Q: What does r²SCAN give for a nitrogen monovacancy next to iron incorporated on the gallium sublattice (VN–FeGa) in wurtzite gallium nitride?
A: The triple donor level (+3/+2) above Ev is -0.42 eV, the double donor level (+2/+1) above Ev is 0.13 eV, the donor level (+1/0) above Ev is 1.17 eV and the acceptor level (0/-1) above Ev is 1.69 eV.

Q: What does r2SCAN with HSE06 band edges give for nitrogen incorporated on the oxygen sublattice (NO) in Al2B2BaO7 (#155) (site 18f at 0.03 0.57 0.93)?
A: The E_ZPL (electron capture, initial charge 0) is 3.21 eV, the lattice relaxation energy for electron capture by the 0 charge state is 1.36 eV, the mean phonon energy of the q → q − 1 electron-capture transition with q = 0 is 89 meV, the classical ΔEb for nonradiative electron capture at charge 0 is 0.63 eV, the peak photon energy emitted if electron capture by the 0 charge state is radiative is 1.85 eV and the emission FWHM at 300 K for electron capture in charge state 0 is 0.85 eV.

Task: estimate the r2SCAN+rVV10 with HSE06 band edges result for magnesium incorporated on the indium sublattice (MgIn) in InS3Sb (#62) (in the growth that favours it most) (remark: further charges may be stable).
Answer: formation energy for EF in the middle of the band gap 0.40 eV

As measured, ZnS (zincblende, F-43m) has an electron affinity of 3.9 eV.
Q: What does HSE give for the (10-10) surface of ZnS (P3m1) (ending in Zn2S2 (out of Zn3S3) over Zn3S3, from the bulk band edges)?
A: The electron affinity (EA) is 3.4 eV.